ωB97X-D3(BJ) run on gaseous HfO(OH)⁻, singlet, anion of: hydroxooxohafnium finished: harmonic frequency ω_1 (of 6 modes, lowest first) = 161 cm^-1, harmonic frequency ω_2 (of 6 modes, lowest first) = 369 cm^-1, harmonic frequency ω_3 (of 6 modes, lowest first) = 493 cm^-1, harmonic frequency ω_4 (of 6 modes, lowest first) = 579 cm^-1, harmonic frequency ω_5 (of 6 modes, lowest first) = 890 cm^-1, harmonic frequency ω_6 (of 6 modes, lowest first) = 3941 cm^-1
PBE0-D3(BJ) on r²SCAN+rVV10 geometries run on PSG with a 1:8 P:Si atomic ratio (modeled as Si32P4O74), reaction P-O + HF → P-F + H-O of one molecule with one P-O bond, scission of one 1.59 Å bond chosen for its low-energy product, with 4 O around the attacked phosphorus and 2 P subtending 132° at the leaving oxygen (remark: the glass is a bond-switching model; the highest of 2 saddles; the H passes by way of another atom; a higher saddle may lie on the way) finished: computed electronic gap of the cell at k = 0 in the transition state (TS) = 7.01 eV
B2GP-PLYP-D3(BJ)//ωB97X-D3(BJ) run on gas-phase dissociative ionization e⁻ + AsCl2(OEt) → AsCl(OEt) + Cl⁺ + 2 e⁻ (remark: not checked against measurements) finished: thermochemical reaction threshold ΔE(0 K) = 16.25 eV
RPBE on rescaled r²SCAN geometries run on Mo (Im-3m), free-standing [110] nanowire (d = 0.79 nm), 14-atom repeat unit finished: N(E_F) = 1.76 states/(eV atom)
DFT-PBEsol run on perovskite-type SrTiO3 with 1 Mg on the Ti sublattice and 1 vacancy on the O sublattice per 8 formula units, stress-free P1 cell, most stable ordering found, pseudocubic frame with a ≤ b ≤ c, single-domain state at 0 K, strain held fixed (remark: the same calculation in r2SCAN+rVV10 missed its lab check; a very soft mode makes the permittivity uncertain along one axis; functionals disagree over twofold along one direction; the cell is polar, so this may be a frozen ferroelectric's response; omits the quantum motion that keeps real SrTiO3 non-polar) finished: lowest principal static dielectric constant = 193, intermediate principal value of the static permittivity tensor = 237, largest principal zero-frequency dielectric constant = 1090
harmonic transition-state theory on optB88-vdW//rev-vdW-DF2 run on reaction TiCpCl3* → TiCl3* + (Cp)* on Al-terminated Al3Ti(110) (remark: the same calculation in rev-vdW-DF2 missed its lab check on barriers; only an estimate, as no saddle converged) finished: 200 °C forward rate constant, log10(k/s⁻¹) = 5.4, 300 °C forward rate constant, log10(k/s⁻¹) = 6.6, 400 °C forward rate constant, log10(k/s⁻¹) = 7.4, log10 k_b (s⁻¹ per site, unit coverages) at 300 °C = 4.0, log10 γ at 300 °C, γ = reaction probability per gas-surface collision = -1.3
HSE06//r²SCAN+rVV10 run on initially bare Si0.5Ge0.5(100), with buckled dimers (p(2×2)), after adsorbing 3.3 HF per nm², removal of one surface atom as GeH(g), 1.23 nm² slab cell (remark: not checked against measurements; an upper bound; one random arrangement of the alloy) finished: energy cost of removal at the easiest site found, with any ligands abstracted from the surface = 5.71 eV
r²SCAN+rVV10 run on wurtzite AlN with B on 16.7% of the cation sites, (0001) film at +1% biaxial strain, one quasi-random Al40B8N48 cell (remark: this method missed its lab check) finished: kt² = 6.3 %